## wurtzite Al0.83Sc0.17N with compensating vacancies on 2.08% of the cation sites and compensating vacancies on 2.08% of the N sites, stress-free, one quasi-random Al39Sc8N47 cell
r²SCAN+rVV10 results
average Bader charge per Al atom: 2.49 e
average Bader charge per Sc atom: 1.88 e
average Bader charge per N atom: -2.39 e

## silicon (111) surface, fully hydrogen-terminated with one H per top Si atom, after adsorbing 5.2 HF per nm², 1.15 nm² cell
r²SCAN+rVV10 results
remark: a rebuilt layer, which a real surface needn't reach; from a provisional projection
mean F-Si ICOHP for added fluorine bonded to 1 Si: -8.47 eV
mean ICOBI per F–Si bond, added F with 1 Si neighbors: 0.68

## a free-standing (110) film of 12 cation layers cut from anatase (I41/amd) TiO2, with 1 H2O taken up on each face per 25 Å² cell
r²SCAN+rVV10 results
remark: not checked against measurements
average M–OH bond length for surface OH coordinated to 2 cations: 2.00 Å
mean Bader charge of surface μ_2-OH: -0.61 e

## process TeOCl(g) + e⁻ → TeO(g) + Cl⁺(g) + 2e⁻
r²SCAN-D4//ωB97X-D3(BJ) results
remark: not checked against measurements
thermodynamic threshold energy at 0 K: 15.65 eV

## dissociative electron attachment to gas-phase InH(NH$_2$) forming NH$_2$⁻ and InH
PBE0-D3(BJ)//ωB97X-D3(BJ) results
remark: not checked against measurements
thermodynamic threshold energy at 0 K: 1.10 eV

## a-Al$_2$O$_3$ with an OH site density of 7.2 sites/nm², reaction GeH4 → GeH3* + H* (with the H going to the surface's O), 1.11 nm² cell
r²SCAN+rVV10 results
remark: one patch of a glass that a learned potential made; the slab has a lower form
q$_B$(reacting Al, TS) from Bader charge analysis: 2.56 e
q$_B$(reacting O, TS) from Bader charge analysis: -1.56 e
q$_B$(reacting Ge, TS) from Bader charge analysis: 0.59 e
q$_B$(reacting H, TS) from Bader charge analysis: 0.35 e

## short-circuited Al(111)/Hf$_{0.5}$Zr$_{0.5}$O$_2$(111)/Al(111) capacitor with the film in the ferroelectric Pca2_1 phase, 6 cation planes thick, ordered alloy, fcc Al strained to fit the film, abrupt single-domain model, polarization counted from cubic fluorite
PBEsol on r²SCAN+rVV10 geometries results
remark: the same calculation in r2SCAN+rVV10 missed its lab check; includes any change in the interface's bonding
n-type SBH difference between polarization states (away from minus toward the electrode): -0.08 eV

## CHCHCHC* → CCHCHC* + H* on Al/Ni-terminated NiAl(110)
harmonic transition-state theory on rev-vdW-DF2 results
remark: this method missed its lab check on barriers
log10(k$_f$/s⁻¹) at 200 °C: 6.5
log10(k$_f$/s⁻¹) at 300 °C: 7.7
log10(k$_f$/s⁻¹) at 400 °C: 8.5
log10 of the reverse rate coefficient in s⁻¹ per surface site at 300 °C, for unit coverages of the reacting species: 8.9

## amorphous oxide with a metal composition of In:Ga:Zn = 1:1:2, Ga atom (bonded to 4 O; 3.47 Å from the defect) at interstitial H (charge +1; as a hydroxyl; nearest metals Zn at 2.6 Å, In at 2.6 Å, In at 2.8 Å, Zn at 2.8 Å and Ga at 3.0 Å)
HSE06 on r²SCAN geometries results
remark: such values missed their lab check; a learned potential made the glass; the sign means little, as η is near 1
⁷¹Ga quadrupole coupling C_Q (eQV_zz/h): -15.4 MHz

## titanium-doped tetragonal-phase ZrO$_2$ (P42/nmc), doping level 3.12% of cation sites, stress-free, one quasi-random Zr31TiO64 cell
LDA results
remark: not checked against measurements
tr(ε$_∞$)/3: 5.64

## reaction Ru(C6H6)(chd)* → Ru(cyclo[CH2CHCHCHCHCH])(C6H6)* + H* on Ru(0001) precovered with 3.8 NH per nm², 1.59 nm² cell, chd: 1,3-cyclohexadiene
rev-vdW-DF2 results
remark: this method missed its lab check on clean surfaces' barriers; any barrier to entering the layer is left out
E$_a$,app (from the gas-phase reactant): 0.04 eV

## gas-phase dissociative electron attachment e⁻ + Ge(OH)(Me-amd) → Ge(OH) + Me-amd⁻, Me-amd: N,N'-dimethylacetamidinato
r²SCAN-D4//ωB97X-D3(BJ) results
remark: not checked against measurements
thermodynamic threshold energy at 0 K: 1.96 eV